{"formula": "HfZr3O8", "sg": "P-4m2, No. 115", "case": "+1.6% biaxial (001) strain at constant perpendicular cell length", "xc": "DFT-PBE", "mean nearest-neighbour distance [Å]": 2.088, "minimum first-shell distance around Zr [Å]": 2.087, "distance from Zr to its farthest first-shell neighbor [Å]": 2.089}
{"formula": "tetragonal perovskite potassium metaniobate", "xc": "DFT-PBEsol", "remark": "doubtful", "mean nearest-neighbour distance [Å]": 2.097, "d_min(Nb–any atom) [Å]": 1.864}
{"formula": "Lu2GaAlO6", "sg": "R3, No. 146", "case": "in the unit cell of In2GaAlO6", "xc": "DFT-PBE", "mean nearest-neighbour distance [Å]": 1.974, "mean distance d_avg of the 6 nearest atoms from the Lu site [Å]": 2.251}
{"formula": "HgSc2S4", "sg": "P-42m", "case": "on the lattice of HgGa2S4", "xc": "DFT-PBE", "mean nearest-neighbour distance [Å]": 2.433, "mean distance d_avg of the 4 nearest atoms from the Sc site [Å]": 2.417}